Computed values

optB88-vdW//rev-vdW-DF2 predicts that the dissociation of adsorbed CF3CHO into adsorbed CF3CO and H on Ir(211) (remark: the same calculation in rev-vdW-DF2 missed its lab check) has a forward activation barrier from the adsorbed reactant of 0.33 eV and an ETS − E(gas-phase reactant) of -1.59 eV.